Computed values

When Hf2Mg2C [P-3m1] is calculated with DFT-r2SCAN, the surface energy of the lowest termination of the easiest face is 0.76 J/m² and the work function of the lowest termination of the easiest face is 3.98 eV.

When SrLaY4O8 [Pmn21] is calculated with DFT-r2SCAN, the surface energy of the lowest termination of the easiest face is 0.85 J/m² and the work function of the lowest termination of the easiest face is 2.85 eV.